First-principles data

At the r2SCAN+rVV10 level, triclinic Cu4(SO4)Te (space group #1) (remark: the magnetic order is undecided) shows a largest local moment of 0.74 μB, a magnetisation μ_0M of 0.00 T, an absolute DOS spin polarization at E_F of 0.00 % and an E(lowest non-FM order) − E(FM) of -2 meV per magnetic atom.

At the r2SCAN+U level, LuCuO3 (space group Cmc21) shows a volume of 11.7 A^3/atom.